With Meep, on r2SCAN, we obtain for MoReSi$_{2}$ (space group P$\bar{6}$m2) (gap: HSE06, wavelength: 193, period: 100, width: 30, height: 150) a wire-grid polarisation extinction ratio for 193 nm light of 28.2 dB and a wire-grid transmittance T at λ = 193 nm of 32 %.

Calculations on CdZn$_{3}$Mn$_{4}$S$_{8}$ (space group P1) with Meep, on r2SCAN with the gap of HSE06 yield a wire-grid polarisation extinction ratio for 193 nm light of 39.8 dB and a wire-grid transmittance T at λ = 193 nm of 26 %.

Calculations on Mg$_{4}$Te$_{3}$Br$_{2}$ (space group I$\bar{4}$m2) with Meep, on r2SCAN+rVV10 with the gap of HSE06 yield a wire-grid polarisation extinction ratio for 193 nm light of 26.1 dB and a wire-grid transmittance T at λ = 193 nm of 28 %.

Calculations on Mg$_{4}$Te$_{3}$I$_{2}$ (space group I$\bar{4}$m2) with Meep, on r2SCAN+rVV10 with the gap of HSE06 yield a wire-grid polarisation extinction ratio for 193 nm light of 27.9 dB and a wire-grid transmittance T at λ = 193 nm of 28 %.

With Meep, on r2SCAN with the gap of HSE06, we obtain for indium monochloride (space group Cmcm) a wire-grid polarisation extinction ratio for 193 nm light of 17.6 dB and a wire-grid transmittance T at λ = 193 nm of 27 %.

Calculations on Cu$_{2}$MnTe$_{2}$ (space group R$\bar{3}$m) with Meep, on r2SCAN with the gap of HSE06 yield a wire-grid polarisation extinction ratio for 193 nm light of 26.3 dB and a wire-grid transmittance T at λ = 193 nm of 30 %.

With Meep, on r2SCAN with the gap of HSE06, we obtain for Gd$_{8}$Sc$_{8}$W$_{7}$TeO$_{48}$ (space group P1) a wire-grid polarisation extinction ratio for 193 nm light of 44.9 dB and a wire-grid transmittance T at λ = 193 nm of 28 %.

With Meep, on r2SCAN with the gap of HSE06, we obtain for La$_{4}$O$_{2}$NTe$_{2}$F (space group C222) (gap: HSE06, wavelength: 193, period: 100, width: 30, height: 150) a wire-grid polarisation extinction ratio for 193 nm light of 27.5 dB and a wire-grid transmittance T at λ = 193 nm of 28 %.

Calculations on GaHfNbO$_{6}$ (space group P4$_{2}$nm) with Meep, on r2SCAN with the gap of HSE06 yield a wire-grid polarisation extinction ratio for 193 nm light of 28.7 dB and a wire-grid transmittance T at λ = 193 nm of 28 %.

Calculations on Y$_{2}$AlTe$_{2}$I$_{5}$ (space group C2/m) (gap: HSE06, wavelength: 193, period: 100, width: 30, height: 150) with Meep, on r2SCAN with the gap of HSE06 yield a wire-grid polarisation extinction ratio for 193 nm light of 38.0 dB and a wire-grid transmittance T at λ = 193 nm of 27 %.

With Meep, on r2SCAN with the gap of HSE06, we obtain for TlNO3-III (space group Pnma) a wire-grid polarisation extinction ratio for 193 nm light of 26.5 dB and a wire-grid transmittance T at λ = 193 nm of 32 %.

Calculations on high-pressure cubic palladium difluoride with Meep, on r2SCAN with the gap of HSE06 yield a wire-grid polarisation extinction ratio for 193 nm light of 1.8 dB and a wire-grid transmittance T at λ = 193 nm of 85 %.

Calculations on zincblende manganese(II) selenide with Meep, on r2SCAN+rVV10 with the gap of HSE06 yield a wire-grid polarisation extinction ratio for 193 nm light of 31.4 dB and a wire-grid transmittance T at λ = 193 nm of 30 %.

With Meep, on r2SCAN+rVV10 with the gap of HSE06, we obtain for In$_{4}$GaN$_{5}$ (space group P4$_{2}$/mnm) (gap: HSE06, wavelength: 193, period: 100, width: 30, height: 170) a wire-grid polarisation extinction ratio for 193 nm light of 50.7 dB and a wire-grid transmittance T at λ = 193 nm of 23 %.

With Meep, on r2SCAN with the gap of HSE06, we obtain for Ba$_{3}$GaN$_{3}$ (space group P6$_{3}$/m) a wire-grid polarisation extinction ratio for 193 nm light of 32.9 dB and a wire-grid transmittance T at λ = 193 nm of 29 %.

With Meep, on r2SCAN, we obtain for Sc$_{2}$Hf$_{2}$C$_{3}$Cl$_{2}$ (space group P$\bar{3}$m1) (gap: HSE06, wavelength: 193, period: 100, width: 30, height: 150) a wire-grid polarisation extinction ratio for 193 nm light of 34.6 dB and a wire-grid transmittance T at λ = 193 nm of 27 %.

With Meep, on r2SCAN, we obtain for IrGe (space group Pnma) (gap: HSE06, wavelength: 193, period: 100, width: 30, height: 150) a wire-grid polarisation extinction ratio for 193 nm light of 27.1 dB and a wire-grid transmittance T at λ = 193 nm of 32 %.

Calculations on MgAu$_{2}$O$_{4}$ (space group I4$_{1}$) with Meep, on r2SCAN with the gap of HSE06 yield a wire-grid polarisation extinction ratio for 193 nm light of 31.5 dB and a wire-grid transmittance T at λ = 193 nm of 28 %.

Calculations on In$_{3}$TeS$_{2}$Cl$_{3}$ (space group Cmc2$_{1}$) with Meep, on r2SCAN+rVV10 with the gap of HSE06 yield a wire-grid polarisation extinction ratio for 193 nm light of 35.3 dB and a wire-grid transmittance T at λ = 193 nm of 26 %.

With Meep, on r2SCAN with the gap of HSE06, we obtain for Ag$_{2}$FeSnS$_{4}$ (space group I$\bar{4}$) a wire-grid polarisation extinction ratio for 193 nm light of 37.3 dB and a wire-grid transmittance T at λ = 193 nm of 24 %.

With Meep, on r2SCAN+rVV10 with the gap of HSE06, we obtain for Mg$_{2}$Hg$_{2}$Te$_{3}$I$_{2}$ (space group P$\bar{4}$m2) a wire-grid polarisation extinction ratio for 193 nm light of 29.4 dB and a wire-grid transmittance T at λ = 193 nm of 27 %.

With Meep, on r2SCAN with the gap of VASP's r2SCAN, we obtain for Al4Ti3SnTa2Nb2O24 (space group Pm) (gap: own, wavelength: 193, period: 100, width: 30, height: 150) a wire-grid polarisation extinction ratio for 193 nm light of 20.6 dB and a wire-grid transmittance T at λ = 193 nm of 33 %.

Calculations on CoFe$_{2}$Te$_{3}$ (space group Imm2) with Meep, on r2SCAN with the gap of HSE06 yield a wire-grid polarisation extinction ratio for 193 nm light of 39.4 dB and a wire-grid transmittance T at λ = 193 nm of 26 %.

With Meep, on r2SCAN with the gap of HSE06, we obtain for CaAg$_{2}$S$_{2}$ (space group P$\bar{3}$m1) a wire-grid polarisation extinction ratio for 193 nm light of 31.7 dB and a wire-grid transmittance T at λ = 193 nm of 26 %.